First-principles data

## HF on amorphous Al₂O₃ bearing 7.2 nm⁻² F, coverage 0.90 per nm², reacted: split into F (on Al) and H (on O), 1 F-H bond opened
r²SCAN+rVV10 results
remark: not checked against measurements; one small patch, and a learned potential made the glass; the surface is metastable, as it has a lower form; other products may be lower
reactive chemisorption energy, gas-phase reference (negative = exothermic): -1.89 eV

## SiMe3Cl adsorbed on fluorinated monoclinic HfO2(001), with 7.6 bridging F per nm², coverage 0.95 per nm², reacted: split into SiC3H9 (on O) and Cl (on Hf), 1 Si-Cl bond opened
ωB97M-V//r²SCAN+rVV10 results
remark: not checked against measurements; one of several forms of this termination; the surface is metastable, as it has a lower form; other products may be lower
reactive chemisorption energy, gas-phase reference (negative = exothermic): -1.61 eV

## Hf(OiPr)4 adsorbed on amorphous SiO2 with 2.1 OSiMe3 and 2.1 OH per nm², coverage 0.69 per nm², reacted: split into HfSiC12H30O4 (with C3H9OSi from the surface, on O) and C3H7O (on Si), 1 Hf-O bond opened
rev-vdW-DF2//r²SCAN+rVV10 results
remark: not checked against measurements; one small patch, and a learned potential made the glass; counts from the monomer, though the vapour can be largely dimers; the surface is metastable, as it has a lower form; other products may be lower
reactive chemisorption energy, gas-phase reference (negative = exothermic): -0.83 eV

## SF₄ adsorbed on H-terminated Si(100)-(2×1) with one H per dimer atom, coverage 0.85 per nm², reacted: split into SF2 (on Si) and 2 × F (on Si), 2 S-F bonds opened
RPBE-D3//r²SCAN+rVV10 results
remark: not checked against measurements; other products may be lower
reactive chemisorption energy, gas-phase reference (negative = exothermic): -2.17 eV